Relaxed structures from a DFT study of Be on Al's site next to Ge on Al's site in AlN (P63mc)

They can include metastable forms and reference structures, such as a clean host or a free molecule. Learned potentials proposed many of the starting structures, and made any amorphous part.

A periodic cell (Al148BeGeN150, charge +1, net moment 1 μB), relaxed in DD-r2SCAN (23.6% exact exchange):
300
Lattice="15.468 0 0 -7.734 13.3956 0 0 0 14.8518" pbc="T T T"
Al 3.087 1.789 -0.001
Al 6.168 1.796 0.006
Al 9.278 7.145 -0.001
Al -4.645 9.822 0
Al -1.54 9.802 0.005
Al -3.108 12.516 0.004
N -0.001 1.785 1.889
N 3.095 1.785 1.889
N 6.19 1.782 1.889
N 9.277 1.787 1.885
N 12.375 1.79 1.886
N -1.546 4.466 1.887
N 1.547 4.465 1.889
N 4.641 4.464 1.888
N 7.732 4.465 1.888
N 10.826 4.465 1.888
N -3.093 7.146 1.888
N 0 7.144 1.887
N 3.093 7.146 1.889
N 6.186 7.143 1.887
N 9.28 7.145 1.889
N -4.639 9.825 1.89
N -1.545 9.827 1.889
N 1.542 9.822 1.885
N 4.64 9.821 1.887
N 7.733 9.824 1.89
N -6.184 12.503 1.886
N -3.09 12.504 1.886
N 0 12.503 1.866
N 6.19 12.503 1.886
N 3.092 12.504 2.129
Al 1.545 0.894 2.474
Al 4.636 0.896 2.481
Al 7.735 0.919 2.49
Al 13.923 0.894 2.474
Al 10.833 0.956 2.49
Al 0 3.572 2.473
Al 3.092 3.573 2.475
Al 6.185 3.578 2.477
Al 9.278 3.584 2.473
Al 12.379 3.579 2.471
Al -1.547 6.25 2.473
Al 1.547 6.249 2.474
Al 4.64 6.251 2.473
Al 7.733 6.253 2.473
Al 10.827 6.253 2.474
Al -3.099 8.927 2.477
Al -0.003 8.919 2.478
Al 3.098 8.926 2.477
Al 6.19 8.924 2.471
Al 9.279 8.93 2.474
Al -4.646 11.608 2.475
Al -1.574 11.598 2.486
Al 1.515 11.566 2.505
Al 4.696 11.579 2.487
Al 7.74 11.61 2.47
N 1.547 0.893 4.365
N 4.641 0.892 4.367
N 7.734 0.887 4.366
N 10.826 0.898 4.375
N 13.92 0.893 4.365
N 0 3.572 4.364
N 3.094 3.572 4.365
N 6.188 3.57 4.365
N 9.279 3.57 4.364
N 12.374 3.572 4.363
N -1.547 6.252 4.364
N 1.546 6.252 4.365
N 4.64 6.251 4.364
N 7.734 6.251 4.364
N 10.827 6.251 4.364
N -3.092 8.933 4.365
N 0 8.931 4.365
N 3.091 8.932 4.366
N 6.186 8.93 4.363
N 9.281 8.931 4.365
N -4.638 11.611 4.364
N -1.542 11.614 4.363
N 1.535 11.609 4.376
N 4.642 11.608 4.373
N 7.734 11.611 4.362
Al 0.001 1.787 4.95
Al -1.546 4.466 4.95
Al 1.546 4.465 4.95
Al 10.828 4.466 4.95
Al 6.187 7.144 4.95
Al 9.28 7.145 4.95
Al 7.734 9.824 4.949
Al 3.091 1.787 4.952
Al 6.183 1.788 4.957
Al 9.277 1.791 4.961
Al 12.382 1.791 4.956
Al 4.639 4.466 4.951
Al 7.733 4.467 4.952
Al -3.094 7.143 4.951
Al -0.001 7.141 4.952
Al 3.093 7.141 4.951
Al -4.642 9.823 4.952
Al -1.547 9.82 4.956
Al 1.546 9.813 4.963
Al 4.641 9.816 4.956
Al -6.187 12.503 4.951
Al -3.097 12.504 4.956
Al -0.007 12.506 4.975
Al 3.096 12.504 4.958
Al 6.194 12.506 4.955
N 0 1.786 6.841
N 3.094 1.786 6.842
N 6.188 1.785 6.845
N 9.278 1.786 6.846
N 12.374 1.786 6.844
N -1.548 4.465 6.841
N 1.546 4.465 6.841
N 4.64 4.465 6.841
N 7.734 4.465 6.842
N 10.827 4.465 6.841
N -3.094 7.145 6.841
N -0.001 7.145 6.842
N 3.093 7.145 6.841
N 6.187 7.145 6.841
N 9.28 7.144 6.841
N -4.64 9.824 6.842
N -1.547 9.825 6.844
N 1.546 9.823 6.847
N 4.639 9.823 6.843
N 7.733 9.824 6.84
N -6.187 12.502 6.841
N -3.093 12.502 6.845
N 3.092 12.502 6.843
N 6.187 12.503 6.843
N -0.002 12.503 6.855
Al 1.546 0.893 7.426
Al 4.638 0.894 7.429
Al 7.732 0.897 7.435
Al 10.829 0.895 7.428
Al 13.922 0.894 7.428
Al -0.001 3.572 7.425
Al 3.093 3.573 7.426
Al 6.186 3.575 7.427
Al 9.281 3.576 7.428
Al 12.374 3.574 7.427
Al -1.548 6.25 7.427
Al 1.546 6.25 7.426
Al 4.641 6.251 7.426
Al 7.733 6.253 7.426
Al 10.827 6.252 7.425
Al -3.096 8.929 7.427
Al -0.002 8.928 7.43
Al 3.095 8.928 7.43
Al 6.188 8.93 7.427
Al 9.279 8.93 7.425
Al -4.643 11.609 7.428
Al -1.551 11.607 7.434
Al 1.548 11.608 7.432
Al 4.643 11.609 7.427
Al 7.734 11.609 7.427
N 1.546 0.892 9.318
N 4.64 0.893 9.321
N 7.734 0.895 9.326
N 10.827 0.893 9.318
N 13.92 0.893 9.319
N -0.001 3.572 9.317
N 3.093 3.572 9.317
N 6.187 3.573 9.319
N 9.281 3.573 9.319
N 12.373 3.572 9.318
N -1.548 6.251 9.318
N 1.546 6.251 9.317
N 4.64 6.252 9.317
N 7.733 6.252 9.318
N 10.827 6.251 9.317
N -3.094 8.93 9.319
N -0.001 8.93 9.321
N 3.094 8.93 9.32
N 6.186 8.931 9.317
N 9.28 8.931 9.317
N -4.642 11.61 9.32
N -1.548 11.609 9.326
N 1.547 11.609 9.323
N 4.64 11.61 9.316
N 7.733 11.61 9.318
Al -0.001 1.787 9.901
Al 3.09 1.788 9.9
Al 6.183 1.79 9.899
Al 9.285 1.79 9.899
Al 12.375 1.787 9.901
Al -1.547 4.464 9.902
Al 1.545 4.465 9.9
Al 4.639 4.467 9.9
Al 7.734 4.468 9.901
Al 10.828 4.467 9.902
Al -3.095 7.143 9.901
Al -0.001 7.141 9.902
Al 3.094 7.142 9.901
Al 6.187 7.145 9.902
Al 9.28 7.145 9.9
Al -4.643 9.822 9.9
Al -1.549 9.819 9.901
Al 1.548 9.819 9.899
Al 4.642 9.824 9.901
Al 7.733 9.823 9.902
Al -6.19 12.503 9.902
Al -3.099 12.503 9.901
Al 0 12.502 9.891
Al 3.098 12.504 9.895
Al 6.187 12.502 9.902
N -0.001 1.786 11.791
N 3.093 1.786 11.793
N 6.188 1.786 11.796
N 9.281 1.785 11.796
N 12.371 1.784 11.793
N -1.549 4.464 11.794
N 1.546 4.465 11.792
N 4.64 4.465 11.793
N 7.735 4.465 11.794
N 10.827 4.464 11.794
N -3.094 7.145 11.793
N -0.001 7.145 11.795
N 3.093 7.145 11.792
N 6.186 7.147 11.794
N 9.28 7.145 11.792
N -4.641 9.823 11.793
N -1.546 9.825 11.798
N 1.547 9.825 11.796
N 4.638 9.827 11.793
N 7.732 9.824 11.793
N -6.189 12.502 11.795
N -3.092 12.502 11.799
N 0.002 12.502 11.792
N 3.091 12.503 11.789
N 6.182 12.502 11.794
Al 7.734 0.896 12.34
Al -1.545 11.609 12.343
Al 1.551 11.609 12.342
Al 1.544 0.894 12.375
Al 4.636 0.896 12.373
Al 10.831 0.892 12.376
Al 13.921 0.893 12.376
Al -0.001 3.571 12.376
Al 3.092 3.573 12.375
Al 6.187 3.577 12.372
Al 9.282 3.574 12.375
Al 12.373 3.57 12.378
Al -1.548 6.249 12.375
Al 1.547 6.25 12.375
Al 4.64 6.252 12.375
Al 7.733 6.254 12.375
Al 10.826 6.251 12.375
Al -3.097 8.928 12.373
Al 0.002 8.927 12.375
Al 3.097 8.928 12.373
Al 6.185 8.933 12.378
Al 9.277 8.931 12.375
Al -4.646 11.608 12.373
Al 4.639 11.61 12.378
Al 7.728 11.61 12.378
N 10.824 0.814 14.276
N 1.546 0.892 14.266
N 4.643 0.893 14.267
N 7.734 0.869 14.267
N 13.92 0.893 14.264
N 9.281 3.549 14.268
N -0.001 3.571 14.266
N 3.095 3.572 14.266
N 6.192 3.565 14.266
N 12.366 3.554 14.269
N 10.826 6.249 14.267
N -1.547 6.252 14.267
N 1.548 6.253 14.266
N 4.64 6.252 14.266
N 7.732 6.251 14.267
N -3.088 8.94 14.267
N 0.012 8.944 14.269
N 3.09 8.935 14.264
N 6.171 8.946 14.269
N 9.277 8.933 14.267
N -4.634 11.61 14.267
N -1.505 11.627 14.271
N 7.713 11.614 14.269
N 1.588 11.656 14.275
N 4.557 11.651 14.277
Be 3.115 12.526 14.436
Al -0.004 1.784 14.85
Al 12.362 1.751 14.844
Al -1.551 4.458 14.848
Al 1.545 4.465 14.85
Al 4.64 4.468 14.849
Al 7.737 4.464 14.85
Al 10.828 4.46 14.849
Al -3.095 7.142 14.849
Al 0.003 7.142 14.848
Al 3.094 7.145 14.849
Al 6.183 7.153 14.848
Al 7.725 9.827 14.85
Al 4.617 9.858 14.845
Al -6.199 12.503 14.847
Ge 0.043 12.504 14.846
Al 6.143 12.507 14.843
Al 9.321 1.763 14.85
Al 1.568 9.829 14.85

A periodic cell (Al148BeGeN150), relaxed in DD-r2SCAN (23.6% exact exchange):
300
Lattice="15.468 0 0 -7.734 13.3956 0 0 0 14.8518" pbc="T T T"
Al -0.001 1.786 -0.001
Al 3.092 1.786 0
Al 6.186 1.786 0
Al 9.28 1.787 -0.001
Al 12.374 1.788 -0.001
Al 1.545 4.466 0
Al 4.639 4.466 0
Al -0.003 7.144 -0.001
Al 3.092 7.145 0
Al 1.545 9.824 0
Al 4.64 9.824 -0.001
Al -3.096 12.502 -0.001
Al -0.001 12.503 0
Al 3.093 12.503 0
Al 6.187 12.503 -0.001
N -0.001 1.786 1.892
N 3.093 1.786 1.893
N 6.186 1.786 1.893
N 9.28 1.787 1.893
N 12.373 1.787 1.892
N -1.548 4.466 1.891
N 1.546 4.466 1.893
N 4.639 4.466 1.894
N 7.733 4.464 1.89
N 10.827 4.466 1.886
N -3.094 7.145 1.884
N -0.001 7.145 1.892
N 3.092 7.144 1.893
N 6.185 7.145 1.89
N 9.281 7.145 1.884
N -4.641 9.824 1.884
N -1.548 9.824 1.891
N 1.546 9.824 1.892
N 4.639 9.824 1.893
N 7.733 9.824 1.886
N -6.188 12.503 1.891
N -3.095 12.503 1.892
N -0.001 12.503 1.892
N 3.093 12.503 1.892
N 6.186 12.503 1.892
Al 1.545 0.892 2.475
Al 4.639 0.892 2.475
Al 7.733 0.893 2.474
Al 10.828 0.894 2.474
Al 13.92 0.893 2.475
Al -0.002 3.573 2.475
Al 3.091 3.572 2.475
Al 6.186 3.572 2.471
Al 9.283 3.573 2.469
Al 12.373 3.574 2.473
Al -1.55 6.253 2.472
Al 1.544 6.252 2.475
Al 4.639 6.252 2.471
Al 7.735 6.253 2.456
Al 10.829 6.252 2.464
Al -3.096 8.93 2.47
Al -0.002 8.931 2.474
Al 3.092 8.932 2.474
Al 6.188 8.933 2.469
Al 9.281 8.933 2.464
Al -4.642 11.608 2.472
Al -1.548 11.609 2.474
Al 1.546 11.61 2.475
Al 4.64 11.611 2.474
Al 7.734 11.609 2.473
N 1.546 0.892 4.367
N 4.64 0.893 4.368
N 7.733 0.894 4.367
N 10.826 0.894 4.367
N 13.92 0.893 4.368
N -0.002 3.573 4.367
N 3.093 3.573 4.368
N 6.189 3.575 4.37
N 9.279 3.576 4.368
N 12.371 3.575 4.367
N -1.551 6.253 4.366
N 1.546 6.252 4.368
N 4.642 6.253 4.37
N 7.733 6.252 4.354
N 10.824 6.253 4.359
N -3.097 8.93 4.364
N -0.001 8.931 4.366
N 3.093 8.931 4.367
N 6.189 8.929 4.368
N 9.28 8.928 4.359
N -4.642 11.607 4.366
N -1.548 11.61 4.366
N 1.546 11.61 4.367
N 4.64 11.609 4.367
N 7.733 11.606 4.367
Al 6.187 1.784 4.948
Al 9.28 1.786 4.947
Al 4.638 4.465 4.949
Al 7.735 4.471 4.922
Al 3.091 7.146 4.948
Al 6.192 7.144 4.922
Al 9.28 7.145 4.917
Al -1.55 9.822 4.949
Al 1.544 9.824 4.95
Al 4.639 9.824 4.947
Al -0.002 12.502 4.95
Al 3.093 12.503 4.95
Al -0.001 1.786 4.952
Al 3.092 1.785 4.951
Al 12.374 1.788 4.951
Al -1.549 4.467 4.951
Al 1.544 4.466 4.951
Al 10.829 4.472 4.953
Al -3.099 7.145 4.952
Al -0.004 7.145 4.951
Al -4.643 9.82 4.952
Al 7.739 9.823 4.953
Al -6.188 12.501 4.951
Al -3.096 12.5 4.951
Al 6.188 12.502 4.951
N -0.001 1.786 6.843
N 3.094 1.786 6.842
N 6.191 1.795 6.842
N 9.275 1.794 6.84
N 12.371 1.79 6.843
N -1.55 4.468 6.842
N 1.546 4.467 6.842
N 4.642 4.467 6.843
N 7.735 4.498 6.845
N 10.822 4.476 6.845
N -3.111 7.144 6.843
N -0.004 7.145 6.842
N 3.102 7.145 6.842
N 6.215 7.131 6.845
N 9.256 7.131 6.825
N -4.65 9.81 6.843
N -1.55 9.823 6.84
N 1.547 9.823 6.842
N 4.644 9.816 6.839
N 7.74 9.814 6.845
N -6.187 12.5 6.842
N -3.096 12.5 6.842
N -0.001 12.504 6.842
N 3.092 12.503 6.841
N 6.188 12.5 6.843
Al 1.545 0.89 7.428
Al 4.639 0.89 7.428
Al 7.734 0.892 7.429
Al 10.827 0.894 7.427
Al 13.919 0.893 7.428
Al -0.004 3.574 7.428
Al 3.089 3.57 7.428
Al 6.172 3.568 7.439
Al 9.301 3.567 7.438
Al 12.371 3.578 7.433
Al 4.628 6.242 7.439
Al -1.557 6.255 7.431
Al 1.543 6.253 7.427
Al -3.097 8.93 7.434
Al -0.004 8.931 7.428
Al 3.092 8.932 7.429
Al 6.192 8.952 7.438
Al -4.643 11.601 7.431
Al -1.549 11.608 7.428
Al 1.545 11.609 7.427
Al 4.64 11.61 7.427
Al 7.736 11.606 7.433
Ge 7.753 6.263 7.478
Al 10.825 6.254 7.481
Al 9.281 8.928 7.481
N 1.546 0.89 9.318
N 4.641 0.893 9.317
N 7.734 0.894 9.318
N 10.825 0.894 9.316
N 13.918 0.892 9.318
N -0.004 3.574 9.318
N 3.096 3.574 9.318
N 6.195 3.58 9.319
N 9.277 3.573 9.315
N 12.361 3.581 9.32
N -1.56 6.257 9.319
N 1.546 6.254 9.317
N 4.65 6.256 9.319
N 7.761 6.268 9.317
N 10.777 6.282 9.342
N -3.091 8.933 9.317
N -0.001 8.932 9.317
N 3.094 8.931 9.318
N 6.185 8.928 9.315
N 9.281 8.873 9.342
N -4.643 11.597 9.319
N -1.547 11.61 9.317
N 1.546 11.61 9.317
N 4.639 11.608 9.316
N 7.735 11.595 9.32
Al -0.002 1.786 9.902
Al 3.092 1.784 9.902
Al 6.188 1.787 9.905
Al 9.281 1.788 9.905
Al 12.37 1.794 9.902
Al -1.556 4.471 9.902
Al 1.544 4.466 9.902
Al 4.643 4.467 9.908
Al 7.75 4.476 9.915
Al 10.809 4.505 9.907
Al -3.134 7.145 9.903
Al -0.01 7.145 9.902
Al 3.094 7.146 9.905
Al 6.204 7.154 9.915
Al -4.661 9.79 9.903
Al -1.552 9.821 9.903
Al 1.545 9.824 9.903
Al 4.642 9.824 9.905
Al 7.759 9.789 9.907
Al -6.188 12.493 9.902
Al -3.099 12.495 9.902
Al -0.002 12.502 9.903
Al 3.093 12.503 9.902
Al 6.191 12.497 9.902
Be 9.328 7.173 9.951
N 9.277 7.143 11.743
N -0.001 1.787 11.792
N 3.093 1.787 11.793
N 6.186 1.789 11.794
N 9.279 1.787 11.794
N 12.373 1.787 11.793
N -1.548 4.466 11.792
N 1.546 4.466 11.793
N 4.64 4.466 11.795
N 7.733 4.469 11.793
N 10.825 4.463 11.796
N -3.093 7.147 11.795
N 0 7.144 11.793
N 3.095 7.144 11.794
N 6.189 7.143 11.793
N -4.639 9.824 11.795
N -1.546 9.825 11.794
N 1.547 9.824 11.794
N 4.64 9.823 11.794
N 7.73 9.824 11.796
N -6.188 12.503 11.792
N -3.095 12.504 11.793
N -0.001 12.504 11.794
N 3.093 12.503 11.793
N 6.186 12.503 11.793
Al 10.804 6.266 12.341
Al 9.28 8.904 12.341
Al 1.545 0.891 12.376
Al 4.639 0.893 12.377
Al 7.733 0.894 12.378
Al 10.827 0.895 12.377
Al 13.92 0.893 12.375
Al -0.003 3.573 12.376
Al 3.092 3.572 12.378
Al 6.189 3.576 12.378
Al 9.282 3.576 12.377
Al 12.37 3.576 12.374
Al -1.553 6.253 12.373
Al 1.545 6.252 12.377
Al 4.644 6.252 12.378
Al 7.761 6.268 12.355
Al -3.097 8.93 12.373
Al -0.002 8.93 12.376
Al 3.093 8.931 12.378
Al 6.19 8.931 12.377
Al -4.643 11.604 12.373
Al -1.549 11.609 12.376
Al 1.546 11.61 12.377
Al 4.641 11.61 12.377
Al 7.735 11.605 12.374
N 1.546 0.894 14.268
N 4.64 0.894 14.269
N 7.733 0.894 14.27
N 10.826 0.893 14.269
N 13.92 0.893 14.268
N -0.001 3.572 14.268
N 3.093 3.573 14.27
N 6.186 3.573 14.27
N 9.279 3.571 14.268
N 12.374 3.572 14.267
N -1.546 6.251 14.267
N 1.546 6.252 14.269
N 4.639 6.251 14.27
N 7.734 6.252 14.261
N 10.825 6.252 14.254
N -3.093 8.932 14.266
N 0 8.931 14.268
N 3.093 8.931 14.27
N 6.184 8.93 14.268
N 9.28 8.929 14.254
N -4.641 11.612 14.267
N -1.547 11.611 14.269
N 1.546 11.61 14.269
N 4.639 11.61 14.269
N 7.733 11.611 14.267
Al -1.549 4.466 14.849
Al 7.734 4.469 14.845
Al 10.827 4.471 14.84
Al -3.098 7.143 14.839
Al 6.19 7.144 14.845
Al 9.283 7.147 14.836
Al -4.644 9.821 14.839
Al -1.549 9.823 14.85
Al 7.738 9.822 14.84
Al -6.188 12.502 14.849

A periodic cell (Al148BeGeN150, charge -2), relaxed in DD-r2SCAN (23.6% exact exchange):
300
Lattice="15.468 0 0 -7.734 13.3956 0 0 0 14.8518" pbc="T T T"
Al -3.093 7.144 0
Ge 3.171 12.458 0.02
N -0.009 1.782 1.887
N 3.093 1.786 1.89
N 6.195 1.781 1.892
N 9.294 1.779 1.887
N 12.355 1.78 1.888
N -1.547 4.464 1.887
N 1.546 4.465 1.89
N 4.64 4.465 1.89
N 7.733 4.465 1.887
N 10.827 4.465 1.891
N -3.094 7.144 1.891
N 0 7.145 1.887
N 6.185 7.146 1.883
N 9.28 7.144 1.89
N 3.093 7.154 1.887
N -4.641 9.823 1.89
N -1.547 9.824 1.891
N 1.542 9.843 1.888
N 4.636 9.849 1.865
N 7.733 9.824 1.884
N -6.191 12.503 1.883
N -3.094 12.503 1.887
N 0.013 12.494 1.887
N 6.162 12.493 1.865
Al 1.54 0.891 2.468
Al 4.644 0.892 2.471
Al 7.753 0.882 2.479
Al 13.9 0.877 2.465
Al -0.003 3.567 2.47
Al 3.093 3.572 2.472
Al 6.189 3.569 2.471
Al 9.28 3.565 2.474
Al 12.373 3.564 2.474
Al 10.826 6.249 2.475
Al -1.546 6.25 2.472
Al 1.549 6.256 2.47
Al 4.638 6.258 2.468
Al 7.73 6.253 2.469
Al -3.093 8.932 2.475
Al 0.006 8.935 2.474
Al 6.173 8.943 2.458
Al 9.275 8.934 2.471
Al 3.096 8.957 2.465
Al -4.645 11.612 2.469
Al -1.542 11.613 2.474
Al 7.716 11.615 2.458
Al 10.824 0.911 2.598
Al 1.529 11.603 2.598
Al 4.628 11.617 2.562
N 3.071 12.516 2.785
N 1.549 0.895 4.361
N 4.636 0.895 4.364
N 7.731 0.894 4.376
N 13.922 0.895 4.364
N 0.003 3.574 4.363
N 3.093 3.572 4.365
N 6.183 3.574 4.364
N 9.264 3.597 4.366
N 12.389 3.597 4.366
N 1.546 6.247 4.363
N 4.639 6.248 4.361
N -1.548 6.252 4.363
N 7.733 6.253 4.361
N 10.826 6.254 4.366
N -3.097 8.93 4.366
N -0.015 8.905 4.366
N 3.092 8.928 4.364
N 6.197 8.908 4.353
N 9.281 8.93 4.363
N -4.643 11.609 4.361
N -1.577 11.611 4.366
N 7.758 11.612 4.353
N 10.827 1.044 4.493
N 1.416 11.534 4.493
N 4.756 11.542 4.469
Al 3.088 12.505 4.73
Al -0.002 1.785 4.945
Al 3.091 1.787 4.949
Al 6.185 1.787 4.949
Al 1.547 4.465 4.949
Al 4.638 4.466 4.949
Al 10.827 4.463 4.947
Al -3.094 7.144 4.948
Al 3.094 7.146 4.945
Al 6.189 7.141 4.946
Al 9.278 7.146 4.947
Al -4.643 9.825 4.947
Al -1.546 9.825 4.947
Al 7.727 9.827 4.939
Al -6.184 12.502 4.946
Al 9.263 1.821 4.993
Al 12.394 1.819 4.99
Al -1.541 4.472 4.95
Al 7.727 4.475 4.951
Al -0.004 7.135 4.95
Al 1.528 9.79 4.99
Al 4.658 9.798 4.975
Al -3.106 12.503 4.951
Al -0.039 12.501 4.993
Al 6.218 12.5 4.975
N 0.009 1.791 6.837
N 3.092 1.787 6.841
N 6.175 1.793 6.841
N -1.542 4.471 6.843
N 1.548 4.464 6.842
N 4.638 4.465 6.841
N 7.728 4.472 6.843
N 10.827 4.468 6.84
N -3.094 7.144 6.842
N -0.002 7.137 6.843
N 3.094 7.133 6.837
N 6.188 7.14 6.839
N 9.28 7.145 6.84
N -4.641 9.824 6.84
N -1.55 9.822 6.84
N 7.734 9.823 6.833
N -6.183 12.503 6.839
N -3.102 12.504 6.843
N 3.092 12.503 6.762
N 9.254 1.805 6.873
N 12.402 1.804 6.869
N 1.545 9.791 6.869
N 4.643 9.792 6.852
N -0.03 12.516 6.873
N 6.215 12.516 6.852
Al 1.546 0.892 7.427
Al 4.637 0.893 7.428
Al 7.722 0.9 7.438
Al 10.829 0.875 7.369
Al 13.933 0.892 7.437
Al 0.001 3.571 7.428
Al 3.093 3.572 7.427
Al 6.185 3.574 7.428
Al 9.278 3.581 7.436
Al 12.377 3.579 7.433
Al -1.546 6.251 7.43
Al 1.548 6.251 7.428
Al 4.641 6.252 7.427
Al 7.731 6.254 7.43
Al 10.826 6.252 7.425
Al -3.095 8.931 7.425
Al -0.004 8.924 7.433
Al 3.1 8.921 7.437
Al 6.188 8.93 7.434
Al 9.277 8.933 7.423
Al -4.645 11.61 7.43
Al -1.556 11.607 7.436
Al 1.563 11.617 7.369
Al 4.629 11.616 7.358
Al 7.734 11.609 7.434
N 4.647 11.606 9.247
N 1.548 0.892 9.318
N 4.638 0.893 9.32
N 7.724 0.899 9.316
N 10.83 0.891 9.277
N 13.931 0.891 9.314
N 0.001 3.571 9.32
N 3.094 3.572 9.319
N 6.186 3.574 9.32
N 9.281 3.583 9.32
N 12.375 3.584 9.317
N -1.547 6.251 9.321
N 1.548 6.25 9.32
N 4.642 6.25 9.318
N 7.733 6.252 9.32
N 10.827 6.254 9.317
N -3.096 8.929 9.317
N -0.01 8.923 9.317
N 3.1 8.922 9.314
N 6.195 8.928 9.315
N 9.283 8.929 9.314
N -4.642 11.609 9.32
N -1.556 11.604 9.32
N 1.55 11.607 9.277
N 7.739 11.604 9.315
Al -0.005 1.778 9.909
Al 3.091 1.784 9.905
Al 6.188 1.785 9.907
Al 9.289 1.778 9.874
Al 12.375 1.779 9.871
Al -1.547 4.463 9.907
Al 1.546 4.465 9.905
Al 4.641 4.468 9.905
Al 7.735 4.466 9.907
Al 10.829 4.466 9.905
Al -3.094 7.144 9.904
Al 0.002 7.145 9.907
Al 9.28 7.146 9.903
Al 3.097 7.152 9.909
Al 6.185 7.154 9.909
Al -4.643 9.823 9.903
Al -1.547 9.822 9.905
Al 1.553 9.826 9.871
Al 7.731 9.825 9.905
Al 4.642 9.851 9.909
Al -6.197 12.499 9.909
Al -3.094 12.501 9.907
Al 0.011 12.499 9.874
Al 3.12 12.487 9.88
Al 6.164 12.487 9.909
N 3.141 12.475 11.738
N -0.004 1.781 11.796
N 3.093 1.785 11.796
N 6.187 1.786 11.796
N 9.283 1.783 11.758
N 12.385 1.793 11.752
N -1.546 4.466 11.796
N 1.546 4.465 11.796
N 4.641 4.466 11.796
N 7.736 4.465 11.797
N 10.829 4.465 11.794
N -3.093 7.144 11.795
N -0.001 7.143 11.796
N 3.095 7.15 11.796
N 9.284 7.144 11.794
N 6.188 7.151 11.796
N -4.638 9.821 11.794
N -1.546 9.821 11.794
N 1.545 9.81 11.752
N 7.741 9.819 11.79
N 4.644 9.856 11.768
N -6.192 12.498 11.796
N -3.093 12.5 11.797
N 0.004 12.502 11.758
N 6.161 12.482 11.768
Al 10.851 0.847 12.298
Al 1.598 11.612 12.298
Be 4.658 11.599 12.322
Al 13.896 0.847 12.35
Al 1.538 0.887 12.376
Al 4.643 0.891 12.378
Al 7.751 0.883 12.357
Al -0.004 3.563 12.377
Al 3.093 3.572 12.377
Al 6.19 3.571 12.378
Al 9.287 3.553 12.37
Al 12.374 3.554 12.371
Al -1.545 6.25 12.379
Al 10.828 6.248 12.379
Al 1.553 6.259 12.377
Al 4.641 6.262 12.376
Al 7.731 6.256 12.377
Al -3.091 8.932 12.379
Al 0.015 8.939 12.371
Al 9.275 8.933 12.377
Al 3.12 8.975 12.35
Al 6.159 8.971 12.362
Al -4.647 11.609 12.377
Al -1.527 11.613 12.37
Al 7.685 11.614 12.362
N 4.692 11.579 14.054
N 10.831 0.932 14.157
N 1.515 11.586 14.157
N 1.547 0.894 14.267
N 4.643 0.894 14.269
N 7.742 0.888 14.257
N 13.914 0.892 14.254
N 0.001 3.57 14.269
N 3.094 3.572 14.268
N 6.187 3.569 14.269
N 9.281 3.566 14.265
N 12.376 3.569 14.265
N 7.735 6.249 14.268
N 10.828 6.249 14.27
N -1.546 6.251 14.27
N 1.549 6.251 14.269
N 4.639 6.251 14.267
N -3.092 8.93 14.27
N 0.003 8.93 14.265
N 3.091 8.937 14.254
N 6.189 8.928 14.26
N 9.283 8.929 14.268
N -4.638 11.609 14.268
N -1.542 11.612 14.265
N 7.737 11.609 14.26
Al -0.014 1.775 14.842
Al 3.092 1.784 14.85
Al 6.2 1.779 14.848
Al 9.303 1.765 14.839
Al 12.361 1.768 14.839
Al -1.549 4.46 14.848
Al 1.546 4.466 14.849
Al 4.641 4.467 14.85
Al 7.738 4.461 14.847
Al 10.828 4.457 14.848
Al 0.003 7.148 14.848
Al 3.095 7.162 14.842
Al 6.185 7.153 14.842
Al -1.539 9.827 14.848
Al 1.556 9.844 14.839
Al 7.727 9.827 14.84
Al 4.639 9.866 14.795
Al -6.196 12.499 14.842
Al -3.088 12.501 14.847
Al 0.029 12.494 14.839
Al 6.149 12.482 14.795
Al 9.28 7.144 14.85
Al -4.641 9.824 14.85
